[r2SCAN+rVV10, with independent particles] lithium tin phosphide (LiSnP) (#166): imaginary part of the film's refractive index at 193 nm = 2.28, index of refraction of the film at 193 nm = 0.94
[r²SCAN] HoRh6Ge4 (P-6m2): modulus of elasticity in shear = 82 GPa, Young's modulus (Y) = 217 GPa
[r²SCAN] silver sulfide (Ag2S3) (#43), (111) surface: surface energy σ = 0.21 J/m²
[Boltzmann equation in r2SCAN] indium digermanate (In2Ge2O7) (#227): proportion of κ_L due to wave-like phonon tunnelling at 300 K (Boltzmann equation, r2SCAN) = 35.00 %, ratio of maximum to minimum directional lattice thermal conductivity at 300 K from the Boltzmann transport equation with the r2SCAN functional = 1.00, lattice contribution to the thermal conductivity along the least conducting axis at 300 K, calculated by solving the BTE with the r²SCAN functional = 2.62 W/(m·K), mean fractional phonon linewidth ⟨Γ/ω⟩ at T = 300 K from r²SCAN = 5.4 %, isotropic average of the lattice thermal conductivity at 300 K at the r2SCAN level = 2.62 W/(m·K)
[r²SCAN] Sr4PdCu3 intermetallic (#25): r2SCAN plasma frequency = 3.62 eV, r2SCAN resistivity of a square wire of width 8 nm at 300 K = 18.3 micro-ohm cm, phonon-limited resistivity at 77 K from the Ziman formula (r2SCAN) = 3.48 micro-ohm cm, r2SCAN Drude scattering time τ at 300 K = 22.2 fs, r2SCAN phonon-limited TCR at 300 K = 0.345 % per K, ρ_max/ρ_min over crystal directions = 3.32
[r²SCAN] La2SnO5 (Pnma): modulus of elasticity in shear = 52 GPa, Young's modulus (Y) = 138 GPa
[r²SCAN] TaFePt6 (P4/mmm): magnetization M = 0.00 μB per atom
[r2SCAN+rVV10] Cu2MgSiSe2S2 (#31): bulk elastic modulus = 75 GPa
[r2SCAN+rVV10] Hf2(PO4)2(SO4) (#7): mass per unit volume = 4.44 g cm⁻³, decomposition energy (negative if stable) = -13 meV per atom, atomisation energy per atom = 6.15 eV/atom
[r2SCAN+rVV10] cadmium manganese telluride (Cd3MnTe4) (#25), (001) surface: surface energy σ = 0.54 J/m²
[r²SCAN] Ti2NbBi (P42/mmc): E_form = -0.11 eV/atom
[r²SCAN] Sc3Co2ZnIn3 (P-6) (remark: the magnetic order is undecided): maximum local magnetic moment = 1.13 μB, magnetization = 0.05 T, abs((N_↑ − N_↓)/(N_↑ + N_↓)) at E_F = 20 %, energy by which FM order is favored over the best competing order = -9 meV per magnetic atom